Simulation summary

When ScMnCu4 (space group F-43m) is calculated with r2SCAN meta-GGA, the absorption cross section per unit volume of a small sphere in water from 400 to 700 nm is 19 μm²/μm³ and the absorption cross section per unit volume of a small sphere in water from 700 to 1350 nm is 6.9 μm²/μm³.
We ran r2SCAN meta-GGA on the titanium ruthenium boride Ti2RuB2 (space group P4/mbm, no. 127) and found that its absorption cross section per unit volume of a small sphere in water from 400 to 700 nm is 9.3 μm²/μm³ and its absorption cross section per unit volume of a small sphere in water from 700 to 1350 nm is 2.9 μm²/μm³.